Calculated properties

LaNiBi(110) slab (F4̄3m), 11.7 Å thick layer by PET-OMat-S (machine-learned potential) => surface energy 0.81 J m⁻²
AuAg₅(101̄0) slab (P6̄2m), 4.3 Å thick layer by EAM (force field) => surface energy 1.06 J m⁻²
TaNb₄Ge₃(101) slab (I4/mcm), 9.1 Å thick layer by rev-vdW-DF2 (remark: doubtful: it includes the strain energy of another functional's geometry) => surface energy 2.09 J m⁻²
Ca₆IrAg₅(010) slab (Cmmm), 7.6 Å thick layer by N12 (remark: doubtful: it includes the strain energy of another functional's geometry) => surface energy 0.63 J m⁻²